1. InGa₄AlAs₅N (space group P3, trigonal): DFT-PBEsol energy of mixing from InGa4AlN6 and InGa4AlAs6 in the P3 structure 76.64 meV/atom